crystal	space group	theory	remark	result	measured
tetragonal CoPt(001)/body-centered tetragonal In(110)	-	r²SCAN+rVV10	-	work of separation 2.80 J/m²; shortest distance across 2.68 Å; contact potential 1.15 eV	-
zinc-blende ZnTe(110)/cubic LuNiSb(110)	-	r²SCAN+rVV10	-	work of separation 1.67 J/m²; shortest distance across 2.63 Å; interface dipole 0.125 eV	-
Rh(001)/Li2O(111) interface	-	r²SCAN+rVV10	this method failed a lab check: a work of adhesion's change between two substrates	work of separation 1.06 J/m²; work of adhesion (at most twice the metal's surface energy) 1.06 J/m²; contact angle 131 degrees	-
2D heterostructure MoSSe/PtS2	-	HSE06 with r²SCAN's spin-orbit shift	-	calculated lower sheet's gap 2.62 eV; calculated upper sheet's gap 1.94 eV	-
TiSi2(021) [Cmcm]/cubic CdF2(110)	-	r²SCAN+rVV10	this method failed a lab check: work of separation	work of separation 1.06 J/m²	-
marcasite-type CuSe2(010)/hexagonal WSe2(0001)	-	r²SCAN+rVV10	-	shortest distance across 3.34 Å; interface dipole 0.167 eV	-
ZrHf3MgCa3O12(0001)	R3, rhombohedral	r2SCAN	-	surface energy 0.90 J/m2	-
cubic CaSe(100)/tetragonal InGaAs2(001) [zincblende (100)]	-	r²SCAN+rVV10	-	work of separation 0.806 J/m²; shortest distance across 3.06 Å; interface dipole -1.03 eV	-
tetragonal ZnF2(100) covered by CsCl-type NdZn(110)	-	r²SCAN+rVV10 with HSE06 band edges	this method failed a lab check: a barrier's change between two metals on one substrate; 4f levels left out	electron barrier 0.426 eV; hole barrier 5.73 eV	-
F-43m AlP(110) on Pbca HfO2(010)	-	r²SCAN+rVV10 with HSE06 band edges	-	valence offset (film less substrate) 3.33 eV; conduction offset (film less substrate) -0.412 eV	-
Fm-3m Li2S(110) on R3m BaTiO3(11-20)	-	r²SCAN+rVV10	-	work of separation 1.21 J/m²; shortest distance across 2.01 Å; interface dipole 1.16 eV	-
ordered W0.5Mo0.5C	P-6m2, hexagonal	HSE06	-	calculated band gap 0.00 eV	band gap 0 eV (hexagonal, a metal, no gap)
F-43m ZnTe(110) on R-3m RbLuSe2(10-14)	-	r²SCAN+rVV10	-	work of separation 0.381 J/m²; shortest distance across 2.49 Å; interface dipole 0.974 eV	-
Cr/BeTe(110)	-	r²SCAN with HSE06 band edges	this method failed a lab check: a barrier's change between two contacts on one III–V crystal; this method failed a lab check: a barrier's change between two nitrides or other such compounds on Si or Ge	electron barrier 1.10 eV; hole barrier 1.30 eV	-
cubic LiBr(110)/hexagonal CaP(10-10) heterojunction, coincidence cell 2	-	r²SCAN+rVV10 with HSE06 band edges	-	valence offset (film less substrate) -2.76 eV; conduction offset (film less substrate) 2.34 eV	-
SnGa2BeP4	I-42m, tetragonal	r2SCAN	-	calculated least direct gap 1.62 eV	-